Computed values

monoclinic NiV$_{2}$S$_{6}$ (No. 12) by r2SCAN+D3(BJ) -> mean atomic volume 16.6 Å³/atom
rhombohedral PbSrPBr (No. 160), uniaxially strained by +1.5% along [1-100] by DD-r2SCANH -> calculated E$_{gap}$ 2.21 eV